Simulation summary

crystal & space group & case & method & result \\
\hline
tetragonal Mg₂Pd₈Zn & P4/mmm, tetragonal & point defect Pt_{Pd} (site 1 of 3), 1 of 32 replaced & DFT (r2SCAN) & density of states within about 0.4 eV of the Fermi level 0.678 states/eV per atom \\
Zr4Ir4Cu4Al3Ga & P-43m & - & DFT-PBEsol & density of states within about 0.4 eV of the Fermi level 0.609 states/eV per atom; energy of mixing from ZrIrCuAl and ZrIrCuGa in the F-43m structure -0.868 meV/atom \\